subsurface interstitial F under the Al-terminated NiAl(100) surface, the most weakly bound atom of an adsorbed layer of 4.5 F atoms/nm² (3 per cell), with the others left on the surface, most stable site up to 2.15 Å deep by rev-vdW-DF2 (remark: metastable, as a structure with another adatom moved lies lower) -> h_F above the clean-surface top atomic plane -2.03 angstrom, distance between F and the closest Al atom 1.86 angstrom, distance between F and the closest Ni atom 2.10 angstrom, shortest distance from this fluorine atom to another fluorine atom of the layer 4.56 angstrom, Bader charge of the fluorine atom -1.01 e
transition state for diffusion of F into the Si-terminated hexagonal MoSi2(10-11) surface, the most weakly bound atom of an adsorbed layer of 5.6 F atoms/nm² (4 per cell), with the others left on the surface, between its most stable site up to 2.15 Å deep and that 2.15 to 4.3 Å deep by rev-vdW-DF2 (remark: the saddle leads to a state with a displaced host atom) -> h_F above the clean-surface top atomic plane -3.31 angstrom, distance between F and the closest Si atom 1.77 angstrom, distance between F and the closest Mo atom 2.08 angstrom, shortest distance from this fluorine atom to another fluorine atom of the layer 4.95 angstrom, Bader charge of the fluorine atom -0.95 e
the transition state for diffusion of F into the N-terminated ε-TaN(10-11) surface, the most weakly bound atom of an adsorbed layer of 4.8 F atoms/nm² (4 per cell), with the others left on the surface, between its most stable site up to 2.15 Å deep and that 2.15 to 4.3 Å deep by rev-vdW-DF2 (remark: the saddle leads to a state with a displaced host atom) -> h_F above the clean-surface top atomic plane -2.88 angstrom, distance between F and the closest Ta atom 2.01 angstrom, distance between F and the closest N atom 2.25 angstrom, shortest distance from this fluorine atom to another fluorine atom of the layer 4.71 angstrom, Bader charge of the fluorine atom -0.79 e
F at a subsurface interstitial site of the Si/Ti-terminated Ti5Si3(0001) surface, the most weakly bound atom of an adsorbed layer of 4.2 F atoms/nm² (2 per cell), with the others left on the surface, most stable site 2.15 to 4.3 Å deep by rev-vdW-DF2 -> h_F above the clean-surface top atomic plane -3.82 angstrom, distance between F and the closest Ti atom 2.25 angstrom, shortest distance from this fluorine atom to another fluorine atom of the layer 4.79 angstrom, Bader charge of the fluorine atom -0.87 e
subsurface F_i in PtSi(011) (Si termination), axes b < a < c, 1.3 F atoms/nm², most stable site 2.37 to 4.73 Å deep by rev-vdW-DF2 -> h_F above the clean-surface top atomic plane -5.15 angstrom, distance between F and the closest Si atom 1.64 angstrom, Bader charge of the fluorine atom -0.89 e